DFT results

compound & symmetry & system & theory & remark & result \\
\hline
ordered Hf0.5Zr0.5O2 & Pc, monoclinic & pair made of an oxygen vacancy defect and lanthanum at the hafnium position, ferroelectric orthorhombic phase with alternating (001) planes of Hf and Zr, q = -3, at the O site neighboring 2 Hf at 2.04–2.13 Å and 1 Zr at 2.17 Å & r²SCAN & such values missed their lab check, which had only other elements; the frozen core may make Hf's shifts 10 to 20% too large & initial-state Hf 4f core-level shift ΔE_B with respect to the perfect crystal for the atom at 2.7 Å from the defect centre -0.94 eV \\
monoclinic HfO2 & - & bromine at the oxygen position, net charge -1, at the O lattice position having 3 Hf atoms 2.04 to 2.14 Å away & r²SCAN & such values missed their lab check, which had only other elements; the frozen core may make Hf's shifts 10 to 20% too large & initial-state ΔE_B(Hf 4f), defective minus perfect crystal, for a single atom 5.2 Å from the defect centre (lower signed value of 2 site types there) -0.92 eV; Hf 4f BE(defective) − BE(pristine), initial state only, single atom, higher-valued of 2 kinds of site at 5.2 Å from the defect centre -0.62 eV \\